A Si dangling bond (backed by three Si, a centre of the Pb family) with added F near the interface of SiO2/Si0.75Ge0.25(110) strained to Si (at a depth of 0.8 Å in the Si0.75Ge0.25 from interface 2) was studied in r2SCAN (remark: one site in one model; the site was built around H, so may be tight; a lower structure may be missing; not checked against measurements), where its binding energy (positive if bound) relative to interstitial F 9.5 Å into the Si0.75Ge0.25 (Fermi level at the VBM of Si0.75Ge0.25) equals 2.60 eV, its binding energy (positive if bound) relative to interstitial F 9.5 Å into the Si0.75Ge0.25 (Fermi level at mid-gap of Si0.75Ge0.25) equals 2.87 eV and its binding energy (positive if bound) relative to interstitial F 9.5 Å into the Si0.75Ge0.25 (Fermi level at the CBM of Si0.75Ge0.25) equals 2.67 eV.